## N vacancy near the pseudomorphic Al₀.₅Ga₀.₅N/GaN(0001) interface, 3.6-Å depth in GaN relative to interface 2, (0001̄) (N-polar) GaN face adjoining Al₀.₅Ga₀.₅N, bonded to 4 Ga atoms
HSE06 results
remark: one site in one model
net spin moment (charge state +2): 1 μB
shortest distance across the vacancy, Ga-Ga (charge state +2): 3.50 Å
largest Hirshfeld spin of one atom, on Ga (charge state +2): 0.16 μB

## HfO2 [Pca21], N on O's site next to N on O's site, charge +4, at a 4-fold site of O, C1 symmetry, atom: one of the defect's two N, with 1 N and 3 Hf as neighbours
r²SCAN results
on-site force constant (stiffest axis, with all other atoms held): 122.5 eV/Å²
on-site force constant (middle axis, with all other atoms held): 14.7 eV/Å²
on-site force constant (softest axis, with all other atoms held): 3.21 eV/Å²